{"formula": "LaZn3B", "sg": "Pm-3m", "case": "at 4 GPa", "xc": "DFT (PBEsol)", "calculated band-gap energy [eV]": 0.00}
{"formula": "Au3Ag3Sn2", "sg": "Pmm2", "case": "at 10 GPa", "xc": "DFT-LDA", "calculated band-gap energy [eV]": 0.00}
{"formula": "WMo3", "sg": "P2/m", "case": "biaxially strained by +3% in the (001) plane", "xc": "DFT (PBE)", "calculated band-gap energy [eV]": 0.00}
{"formula": "Al6PAs5", "sg": "P3m1", "xc": "DFT (PBE)", "calculated band-gap energy [eV]": 1.35}
{"formula": "Sr2TiPbO6", "sg": "Amm2", "xc": "HSEsol", "calculated band-gap energy [eV]": 1.95}
{"formula": "Ga2Te3", "sg": "Cc", "xc": "HSE06@PBE", "calculated band-gap energy [eV]": 1.17, "experiment": "Ga2Te3 (sphalerite type, F-43m): band gap = 1.1 eV"}
{"formula": "antifluorite K2Te", "case": "sheared by +2.25% between the [001] and [110] axes", "xc": "GW (G₀W₀@PBE)", "calculated band-gap energy [eV]": 3.93}
{"formula": "Sn6SSe3Te2", "sg": "C2/m", "case": "biaxially strained by -2.4% in the (001) plane", "xc": "DFT-LDA", "calculated band-gap energy [eV]": 0.00}
{"formula": "TaAs", "sg": "I4_1md", "case": "biaxially strained by +1% in the (001) plane", "xc": "MS2", "calculated band-gap energy [eV]": 0.00}
{"formula": "CsYO2", "sg": "P6_3/mmc", "case": "at p = 1.5 GPa", "xc": "DFT (PBEsol)", "calculated band-gap energy [eV]": 2.80}
{"formula": "NaMgNdHg", "sg": "F-43m", "case": "+1% uniaxial strain along [001]", "xc": "DFT (PBEsol)", "remark": "not the ground state", "calculated band-gap energy [eV]": 0.00}
{"formula": "WMo7", "sg": "P2/m", "xc": "PBEsol+SOC", "calculated band-gap energy [eV]": 0.00}
{"formula": "NaCl-type SnSe", "case": "biaxially strained by +1% in the (001) plane", "xc": "DFT (PBE)", "calculated band-gap energy [eV]": 0.00, "experiment": "unstrained SnSe (orthorhombic distorted rock salt): band gap = 0.9 eV (300 K, indirect)"}
{"formula": "Sb2Se3", "case": "atomically thin sheet", "xc": "DFT (PBEsol)", "calculated band-gap energy [eV]": 0.72}
{"formula": "TiCoGa5", "sg": "P4/mmm", "xc": "DFT-LDA", "calculated band-gap energy [eV]": 0.00}
{"formula": "BiBr3", "case": "sheet", "xc": "PBEsol+D3(BJ)", "calculated band-gap energy [eV]": 2.92}
{"formula": "ZnTe", "sg": "F-43m", "xc": "r2SCANh", "calculated band-gap energy [eV]": 2.46, "experiment": "band gap = 2.26 eV (bulk)"}
{"formula": "In2AlSb3", "sg": "Cc", "xc": "DFT (PBEsol)", "calculated band-gap energy [eV]": 0.23}
{"formula": "Sn2GeSi", "sg": "C2/m", "case": "+1.5% biaxial strain in the (100) plane", "xc": "HSE06 hybrid DFT", "remark": "doubtful: the step to a band edge, which was taken from another method's bands, may not hold here", "calculated band-gap energy [eV]": 0.00}
{"formula": "Zr2NbN3", "sg": "I4/mmm", "case": "uniaxial strain ε = +0.5% along [001]", "xc": "DFT (PBEsol)", "calculated band-gap energy [eV]": 0.00}
{"formula": "Cs4As3Cl3", "sg": "Cm", "case": "biaxially strained by -2% in the (001) plane", "xc": "DFT (PBEsol)", "calculated band-gap energy [eV]": 0.47}
{"formula": "InBi", "sg": "Immm", "case": "+1% uniaxial deformation along [100], cell otherwise fixed", "xc": "DFT (PBE)", "calculated band-gap energy [eV]": 0.00}
{"formula": "Mg2GeSnO6", "sg": "Cc", "case": "(100) in-plane biaxial strain of +1.5%, no out-of-plane cell relaxation", "xc": "PBEsol+D3(BJ)", "calculated band-gap energy [eV]": 2.04}
{"formula": "Ge2ZrTiO6", "sg": "I4mm", "xc": "DFT (PBE)", "calculated band-gap energy [eV]": 1.72}
{"formula": "NbWGeSi3", "sg": "Cm", "case": "at p = 4 GPa", "xc": "DFT (PBEsol)", "calculated band-gap energy [eV]": 0.00}
{"formula": "Co2Ni3CuAl6", "sg": "Cm", "case": "uniaxial strain ε = -1.5% along [001]", "xc": "DFT (PBE)", "calculated band-gap energy [eV]": 0.00}
{"formula": "SiC", "sg": "Imm2", "xc": "HSE06 hybrid DFT", "calculated band-gap energy [eV]": 1.25, "experiment": "SiC (hexagonal, c = 1.5117 nm, P63mc): band gap = 2.86 eV (300 K)"}
{"formula": "TiSi2O6", "sg": "C2", "xc": "vdW-DF-C09", "calculated band-gap energy [eV]": 4.44}
{"formula": "Mg7ZnO8", "sg": "P2/m", "case": "at p = 4.5 GPa", "xc": "PBE0@PBE", "calculated band-gap energy [eV]": 6.44}
{"formula": "HfZrO4", "sg": "Pc", "case": "biaxially strained by +1% in the (100) plane", "xc": "DFT (PBE)", "calculated band-gap energy [eV]": 3.98}
{"formula": "BP", "sg": "P-6m2", "case": "biaxially strained by -1% in the (0001) plane", "xc": "r2SCAN meta-GGA", "remark": "doubtful: the k-points may have missed a band edge, or a crossing of bands", "calculated band-gap energy [eV]": 0.79, "experiment": "unstrained BP (F-43m): band gap = 2.0 eV (298 K)"}
{"formula": "Si2GeSn", "sg": "Pmm2", "xc": "PBE0", "remark": "doubtful: the step to a band edge, which was taken from another method's bands, may not hold here", "calculated band-gap energy [eV]": 1.27}